## In₂GaAlO₆ (Cm), +1.12% shear strain between [100] and [010]
DFT-PBEsol results
remark: doubtful: the differences between the cells may be largely numerical noise or rounding
CBM effective mass: 0.25 m0

## SnMgSiGeN₄ (Cm), +1% biaxial strain in the (001) plane
mBJ results
CBM effective mass: 0.73 m0